Calculated properties

Compound & Symmetry & System & Method & Remark & Result & experiment \\
\hline
Co3NiCu3In & P-6m2, no. 187 & - & LAK & - & net spin moment 0.75 μ_B/atom & - \\
La3Si2N3O4 & Immm & +2.25% biaxial strain in the (001) plane, other dimensions held & revTPSS & - & CBM effective mass 0.47 m₀ & - \\
cubic TiS2 & Fd-3m & - & PBEsol & - & enthalpy of formation -1.35 eV atom⁻¹ & TiS2 (P-3m1): formation enthalpy -400.8 kJ/mol (298.15 K) \\
InSb3Se6 & R3m, no. 160 & - & r2SCAN & doubtful: it includes the strain energy of another functional's geometry & enthalpy of formation -0.36 eV atom⁻¹ & - \\
SbInSe2Te & - & ultrathin sheet & PBEsol & without LO-TO splitting & highest phonon wavenumber at q = 0 (without LO–TO splitting) 193 cm⁻¹ & - \\
CoCu & Cmmm, no. 65 & - & PBE & doubtful: it includes the strain energy of another functional's geometry & enthalpy of formation 0.21 eV atom⁻¹ & - \\
Pb2ZnSeTe2 & P3m1, no. 156 & under an applied pressure of 3 GPa & r2SCAN+D3(BJ) & - & cell volume per atom 27.1 Å3/atom & - \\
ZrGe3O8 & Cmmm, no. 65 & - & HSE03 & - & computed direct gap Eg,dir 3.786 eV & - \\